With MACE-MPA-0 (machine-learned potential), we obtain for Zn_Al (site 2 of 3) in trigonal Ga3Al3As5Sb [P3m1] (1-in-12 replacement) a substitutional energy of 0.76 eV.

Calculations on Mg2Mn3O8 [C2/m] with revPBE (remark: doubtful: it includes the strain energy of another functional's geometry) yield a heat of formation of -1.92 eV atom⁻¹.

Calculations on a (110)-oriented film of CoPt (film thickness ~11 Å) with WC yield a DOS within ~0.2 eV of E_F of 1.262 states/eV per atom and a maximum local spin moment of 2.013 μB.

Calculations on cubic PtBiTe(001) surface [P213] (13.5 Å thin film) with optB88-vdW yield a DOS within ~0.2 eV of E_F of 0.408 states/eV per atom.

With PET-MAD-S 1.6 (machine-learned potential), we obtain for monoclinic BaSrMg2 [Cm] a shear modulus (VRH average) of 8.76 GPa, a polycrystalline Young's modulus (Hill) of 22.47 GPa, a Poisson's ratio (Voigt–Reuss–Hill average) of 0.282, an aggregate compressional wave velocity V_P of 3.168 km/s, a transverse sound velocity v_t of the polycrystalline aggregate of 1.745 km/s and a Debye temperature (elastic) of 170.1 K.

Calculations on Mg_Hg (site 2 of 2) in monoclinic ZnHgS2 [Cm] (1-in-9 replacement) with DFT (r2SCAN) yield a calculated widest band gap in the vicinity of the Fermi level of 1.094 eV and a calculated gap between the highest occupied and lowest unoccupied levels of 1.094 eV.

With DFT (r2SCAN), we obtain for FeSi-type ruthenium monosilicide(001) surface [P213] (9.5 Å thin film) (remark: doubtful: it includes the strain energy of another functional's geometry) a surface formation energy of 2.30 J m⁻².

With rev-vdW-DF2, we obtain for In_Zr in trigonal TiZrS3Se [P3m1] (1-in-4 replacement) (remark: doubtful) a substitutional energy of 4.43 eV.

Calculations on Ga substituting for Ti (site 2 of 2) in CuFeTi2O6 [R3] (1 in 8) with DFT-PBEsol yield an a-axis lattice constant of 5.036 angstrom, a c lattice constant of 13.79 angstrom, a ⟨d_NN⟩ (dopant site, 6-fold coordination) of 2.012 angstrom and a relative variation of the volume per atom of -0.287 %.

With DFT-PBEsol, we obtain for cubic TiNb3C4 [Pm-3m] a B_0 of 310 GPa.

With MACE-MPA-0 (machine-learned potential), we obtain for triclinic Na2Ga2SiGe3O12 [P1] a B_0 of 97 GPa.

Calculations on orthorhombic Mg6SiSnGe [Imm2] with MACE-MPA-0+D3(BJ) (machine-learned potential) yield a shear modulus (VRH average) of 30.63 GPa, a polycrystalline Young's modulus (Hill) of 77.82 GPa, a Γ-point frequency of the computational cell's topmost phonon branch of 300.2 cm⁻¹, a Mg6SiGe2–Mg6SiSn2 mixing energy (Immm endmembers as reference) of 5.881 meV per atom, a Poisson's ratio (Voigt–Reuss–Hill average) of 0.271 and an aggregate compressional wave velocity V_P of 5.640 km/s.

Calculations on the (001) surface plane of vaesite (nickel disulphide) (11.0 Å thin film) with DFT (LDA) (remark: doubtful: it includes the strain energy of another functional's geometry) yield a surface formation energy of 0.52 J m⁻².

Calculations on trigonal CdZnNF(11-20) surface [P3m1] (5.1 Å thin film) with SevenNet-0 (machine-learned potential) yield a surface formation energy of 0.53 J m⁻².

With PBE+D3(BJ), we obtain for V_Se^{0} in orthorhombic Ga4SeS3 [Imm2] (cell size N_atoms = 32) a calculated widest band gap in the vicinity of the Fermi level of 0.570 eV and a calculated gap between the highest occupied and lowest unoccupied levels of 0.570 eV.

Calculations on diamond-cubic germanium(111) surface (H-passivated thin film, t = 16.6 Å) with DFT (r2SCAN) yield an IP of 4.54 eV.

With rev-vdW-DF2, we obtain for a nanosheet of orthorhombic carbon (C) [Fmmm] (4 monolayers) a cleavage energy E_cl of 0.40 J m⁻².

Calculations on H_i^{0} in rhombohedral Si3Ge3N8 [R3] (pure-element reservoirs, 28-atom supercell) with PBE+D3 (remark: doubtful: it includes the strain energy of another functional's geometry) yield a ΔE_f of 2.56 eV.

Calculations on trigonal SnGe2SeTe2(11-20) surface [P3m1] (8.5 Å thin film) with hybrid DFT (HSE06) yield an electron affinity (EA) of 3.97 eV.

Calculations on rhombohedral Al7AsSb6 [R3m] with DFT-PBEsol yield a heat of formation of -0.14 eV atom⁻¹.

With PET-OMAD-S (machine-learned potential), we obtain for K4NaCl5 [Immm] a volume per atom of 28.8 A^3/atom.

With DFT-PBEsol, we obtain for V_Al^{0} in B2 cobalt monoaluminide (cell size N_atoms = 32) a DOS within ~0.4 eV of E_F of 0.411 states/eV per atom.

Calculations on the (10-11) surface of NaIn2 [P6/mmm] (5.5 Å film) with DFT-PBE yield a DOS within ~0.2 eV of E_F of 0.722 states/eV per atom.

Calculations on a nanosheet of TiSnS2TeSe with MACE-MPA-0 (machine-learned potential) yield a heat of formation of -0.68 eV atom⁻¹.